First-principles data

At the r2SCAN + dilute-defect thermodynamics level, tantalum trialuminide (I4/mmm, tetragonal) (0.2 at.% excess Al, D022 structure) (remark: this method missed its lab check on diffusion in compounds; a lower path may exist) shows a Q_eff for c-axis diffusion via divacancies at 300 °C, E_f + Em of 5.69 eV.
At the RPBE + dilute-defect thermodynamics level, titanium disilicide (Fddd, orthorhombic) (0.2 at.% excess Ti, with a the shortest axis and c the longest) (remark: the same calculation in r2SCAN missed its lab check on diffusion in compounds; a lower path may exist) shows a Q_eff for c-axis diffusion via divacancies at 300 °C, E_f + Em of 6.38 eV.
At the PBEsol + dilute-defect thermodynamics level, Mo3Al (Pm-3n, cubic) (0.2 at.% excess Mo) (remark: the same calculation in r2SCAN missed its lab check on diffusion in compounds; a lower path may exist) shows a Q_eff for diffusion via divacancies at 300 °C, E_f + Em of 7.33 eV.
According to RPBE + dilute-defect thermodynamics, Al5Mo (R-3c, rhombohedral) (0.2 at.% excess Mo) (remark: the same calculation in r2SCAN missed its lab check on diffusion in compounds; a lower path may exist) has a Q_eff for basal-plane diffusion via divacancies at 300 °C, E_f + Em of 6.58 eV and an effective activation energy for Mo interstitial-mediated diffusion in the basal plane at 300 °C (formation + migration) of 4.86 eV.
According to r2SCAN + dilute-defect thermodynamics, dipalladium silicide (P-62m, hexagonal) (0.2 at.% excess Pd) (remark: this method missed its lab check on diffusion in compounds; a lower path may exist; may depend on the cell's size; the crystal distorts easily, so it may depend on the cell) has a Q_eff for c-axis diffusion via divacancies at 300 °C, E_f + Em of 2.14 eV.
According to r2SCAN + dilute-defect thermodynamics, titanium trialuminide (I4/mmm, tetragonal) (0.2 at.% excess Al, D022 structure) (remark: this method missed its lab check on diffusion in compounds; a lower path may exist) has a Q_eff for c-axis diffusion via divacancies at 300 °C, E_f + Em of 5.13 eV.
According to r2SCAN + dilute-defect thermodynamics, pentatitanium trisilicide (P6_3/mcm, hexagonal) (0.2 at.% excess Si) (remark: this method missed its lab check on diffusion in compounds; uses lower magnetic states in which it wasn't relaxed) has a Q_eff for basal-plane diffusion via divacancies at 300 °C, E_f + Em of 7.00 eV.
At the PBEsol + dilute-defect thermodynamics level, pentamolybdenum trisilicide (I4/mcm, tetragonal) (0.2 at.% excess Si) (remark: the same calculation in r2SCAN missed its lab check on diffusion in compounds; a lower path may exist) shows a Q_eff for c-axis diffusion via divacancies at 300 °C, E_f + Em of 5.13 eV.